Simulation summary

HSE06 predicts that Tl2LiAgThO4 in No. 8 has an average volume per atom of 20.7 Å^3/atom. TPSS gives Ga3BN4 in P-43m an average volume per atom of 10.0 Å^3/atom.